{"formula": "LuAgOSe", "sg": "P4bm", "xc": "r²SCAN+D4", "density [g/cm³]": 8.95, "energy relative to competing phases [meV atom⁻¹]": 48}
{"formula": "Ca₄Gd₃At₁₇", "sg": "C2/m", "xc": "r²SCAN", "density [g/cm³]": 6.11, "energy relative to competing phases [meV atom⁻¹]": 5}
{"formula": "LiLaSbH", "sg": "P6̄m2", "xc": "PBE", "density [g/cm³]": 5.78, "energy relative to competing phases [meV atom⁻¹]": -66, "E_coh [eV per atom]": 3.61}